Calculated properties

With DFT (PBEsol), we obtain for MoNi9Sb2 [P4/mmm] a density of states within about 0.4 eV of the Fermi energy of 0.948 states/eV per atom.
Calculations on Cd3Zn3Se5Te [P3m1] (+1.6% biaxial strain in the (0001) plane, other dimensions held) with MS-PBEl yield a hole effective mass mh* harmonically averaged over directions of 0.283 m_e, an elastic strain energy of 3.648 meV atom⁻¹ and an average in-plane stress (σxx + σyy)/2 (tensile > 0) of 1.478 GPa.
Calculations on Sn3Hf2S4Se6 [P3m1] (under biaxial strain of -1.5% in the (0001) plane) with DFT (LDA) (remark: doubtful: the gap is so narrow that the bands may be crossed or inverted) yield a calculated band gap Eg of 0.1 eV.
Calculations on Cs2SrBe2F8 [R-3m] with r2SCAN0 yield a calculated band gap Eg of 10.3 eV.
With DFT (PBEsol), we obtain for Hg2ZnPb3Te6 [Cmmm] a density of states within about 0.4 eV of the Fermi energy of 0.326 states/eV per atom.
Calculations on Na3AsS4 [I-43m] with PET-MAD-S 1.6 (machine-learned potential) yield a mean atomic volume of 22 Å3/atom.
With r2SCAN-L, we obtain for Au3Ta2 [I4/mmm] a density of states within about 0.2 eV of the Fermi energy of 0.595 states/eV per atom.
With PET-OMat-S (machine-learned potential), we obtain for Pt2SnHfS8 [C2/m] a formation energy of -0.6 eV/atom.